Calculated properties

aqueous-phase reaction of HF₂⁻ with Si(OH)₃-Si(SiH₃)₃ (Si cluster model) that breaks the Si-Si bond, plus 3 explicit H2O, etchant conc. 1 M, proceeding associatively by B3LYP-D4/C-PCM (remark: this method missed its lab check) -> free-energy increase ΔG at 25 °C between the two states identified by ωB97M-V as setting the barrier 56.4 kJ mol⁻¹
reaction of the HF₂⁻ anion with SiF₃–NHSi(CH₃)₃ (model compound for SiCN) that cleaves the Si–N linkage in water, plus 3 explicit H2O, etchant conc. 1 M, proceeding associatively by B3LYP-D4/C-PCM (remark: this method missed its lab check; ωB97M-V's Si-N barriers are far below those from measured etch rates) -> free-energy increase ΔG at 25 °C between the two states identified by ωB97M-V as setting the barrier 38.7 kJ mol⁻¹
aqueous cleavage of the Si-O bond of SiF-O at a corner of the cube Si8O12, whose other corners bear H (a cluster model of SiO2) by HF2⁻, plus 3 explicit H2O, etchant conc. 1 M, proceeding associatively by B3LYP-D4/C-PCM (remark: this method missed its lab check) -> free-energy increase ΔG at 25 °C between the two states identified by ωB97M-V as setting the barrier 62.3 kJ mol⁻¹
breaking of the Hf-O bond of HfF₃-OSi(OH)₃ by water in aqueous solution (a model cluster for hafnium silicate), hydrolytic cleavage in neat water with 3 additional explicit waters by B3LYP-D4/C-PCM (remark: this method missed its lab check; the metal has fewer neighbors than in many solids, so may react far more easily than its film; the metal may hold too few waters; ωB97M-V's barriers on metals are below measured ones; forms with a further bridge, which can be much lower, were left out) -> free-energy increase ΔG at 25 °C between the two states identified by ωB97M-V as setting the barrier 73.6 kJ mol⁻¹
aqueous Si-C bond breaking with water as the reactant (Si(OH)₃-CH₂SiH₃ cluster for SiC or SiCO), associative mechanism, in pure water, 6 extra water molecules treated explicitly by B3LYP-D4/C-PCM (remark: this method missed its lab check) -> free-energy increase ΔG at 25 °C between the two states identified by ωB97M-V as setting the barrier 182.6 kJ mol⁻¹
reaction of aqueous HF and H₃O⁺ with the B(NH₂)(OH)–NHB(NH₂)₂ cluster (BN model) breaking the B–N bond, 3 additional explicit water molecules, 1 M preassociated etchant, associative pathway by B3LYP-D4/C-PCM (remark: this method missed its lab check; probably overstates the barrier, as another protonated group would leave first; rough, as its top isn't a saddle) -> free-energy increase ΔG at 25 °C between the two states identified by ωB97M-V as setting the barrier 60.2 kJ mol⁻¹
wet-etch reaction in which liquid water breaks the Si-Si bond of silicon modeled as a SiH(SiH₃)₂-SiH₃ cluster, 4 additional explicit water molecules, pure water, direct pathway without an adduct by B3LYP-D4/C-PCM (remark: this method missed its lab check) -> free-energy increase ΔG at 25 °C between the two states identified by ωB97M-V as setting the barrier 160.7 kJ mol⁻¹
water-induced Zr–O bond scission in aqueous Zr(OH)F₂-OZr(OH)₃ (a molecular model of ZrO₂), hydrolytic cleavage in neat water with 3 additional explicit waters by B3LYP-D4/C-PCM (remark: this method missed its lab check; the metal has fewer neighbors than in many solids, so may react far more easily than its film; the metal may hold too few waters; ωB97M-V's barriers on metals are below measured ones; forms with a further bridge, which can be much lower, were left out) -> free-energy increase ΔG at 25 °C between the two states identified by ωB97M-V as setting the barrier 51.7 kJ mol⁻¹
aqueous-phase reaction SiH₂(GeH₃)-OH + OH⁻ breaking the Si-O bond (cluster model of SiGe), plus 3 explicit H2O, etchant conc. 1 M, proceeding associatively by B3LYP-D4/C-PCM (remark: this method missed its lab check) -> free-energy increase ΔG at 25 °C between the two states identified by ωB97M-V as setting the barrier 64.9 kJ mol⁻¹
aqueous oxidation of the Si-Si bond of SiH2(NH2)-SiH3 (a cluster model of silicon-rich nitride) by H2O2, stepwise oxidation mechanism, 3 additional explicit waters, etchant concentration 1 mol/L by B3LYP-D4/C-PCM (remark: this method missed its lab check; probably overstates the barrier, as another protonated group would leave first) -> free-energy increase ΔG at 25 °C between the two states identified by ωB97M-V as setting the barrier 47.4 kJ mol⁻¹
aqueous etch step in which H2O, aided by the H₂PO₄⁻ ion, breaks the Si-O bond of the SiO₂ model cluster Si(OSiH₃)₃-OH, plus 3 explicit H2O, etchant conc. 1 M, proceeding associatively by B3LYP-D4/C-PCM (remark: this method missed its lab check) -> free-energy increase ΔG at 25 °C between the two states identified by ωB97M-V as setting the barrier 61.3 kJ mol⁻¹
cleavage of the Si–O bond in Si(CH₃)(OH)₂-OSiH₃, a molecular model of low-k organosilicate glass, by the OH⁻ ion in water, plus 4 explicit H2O, etchant conc. 1 M, proceeding associatively by B3LYP-D4/C-PCM (remark: this method missed its lab check) -> free-energy increase ΔG at 25 °C between the two states identified by ωB97M-V as setting the barrier 78.3 kJ mol⁻¹